Calculated properties

crystal	symmetry	functional	result
Pt5In	C2/m, No. 12	PBEsol	density of states within about 0.4 eV of the Fermi level 0.898 states/eV per atom
BaMg2P2	Fddd, No. 70	HSE06	calculated band gap 1.61 eV